Computed values

## Sb1 Sc1 Se1 Te2 [P21/m], -3% equibiaxial strain in (001)
DFT (PBEsol) results
CBM effective mass: 0.67 m_0

## zinc-blende SiGe [F-43m]
GW (G₀W₀@PBE) results
calculated direct gap Eg,dir: 2.472 eV

## S1 Sb6 Se2 Te6, 2D slab
HSE06 hybrid DFT results
remark: doubtful
IP: 5.28 eV

## Zn6Se5Te [P3m1]
DFT (PBE) results
elastic stiffness constant C13: 29.32 GPa
elastic stiffness constant C33: 106.2 GPa
elastic stiffness constant C44: 21.43 GPa
Poisson's ratio (Voigt–Reuss–Hill average): 0.293
longitudinal sound speed in the polycrystalline material: 4.117 km/s
vt (polycrystal): 2.226 km/s

## aluminum orthophosphate [I-4], +1.2% strain applied along the [110] axis
revPBE results
CBM effective mass: 0.57 m_0

## C2 Ge2 Pb1 Zr3 [Cmm2]
DFT (PBE) results
mean atomic volume: 22.6 Å³ per atom

## Co1 Cu1 Te3 [C2/m], +2% equibiaxial strain in (001)
rev-vdW-DF2 results
mean density of states in a window of roughly ±0.2 eV centred on EF: 0.834 states/eV per atom
spin polarization around the Fermi energy: -25.30 %
largest local spin magnetic moment μ_spin: 0.744 μ_B
strain energy: 5.964 meV/atom
mean biaxial stress (tension positive): 2.014 GPa

## S2 Se2 Sn1 Zr1, 2D slab
DFT (PBE) results
work function φ: 5.97 eV

## Mg3 S4 Zn1 [Pm-3m], (001)-plane biaxial strain: -2.25%, cell clamped out of plane
DFT (PBE) results
strain energy: 11.07 meV/atom
mean biaxial stress (tension positive): -4.782 GPa

## Mo3 Re1 S6 Se2 [P3m1]
DFT-LDA results
mean density of states in a window of roughly ±0.4 eV centred on EF: 0.241 states/eV per atom

## HfTiO4 [P21], +1% uniaxial strain along [100]
DFT (PBE) results
remark: doubtful
hole effective mass (harmonic mean over directions): 2.820 m_0

## Ba1 O6 Sr1 Zr2 [Amm2]
MACE-MPA-0 (machine-learned potential) results
formation enthalpy: -3.37 eV/atom